With r²SCAN, we obtain for thallium niobium oxide (TlNbO4) (space group P2/c, no. 13) an average nearest-neighbor distance at the 6-coordinate Tl site of 2.265 angstrom.